formula; symmetry; case; functional; remark; calculated band gap [eV]; experiment
ordered Ba₀.₅Sr₀.₅TiO₃; Fm3̄m; at the r²SCAN equilibrium geometry; r²SCANh; -; 3.03; Ba0.5Sr0.5TiO3 (alloy, Pm-3m): optical gap = 3.96 eV (film)
CsNbB₂O₆; Pmn2₁; at the r²SCAN equilibrium geometry; LAK; -; 3.93; -
NaSmP₂S₆; P2₁/c; at the r²SCAN equilibrium geometry; HISS; 4f levels left out; 4.26; -
PrScO3; Pnma; on the r2SCAN structure; LC-ωPBE; 4f levels left out; 11.64; band gap = 4.74 eV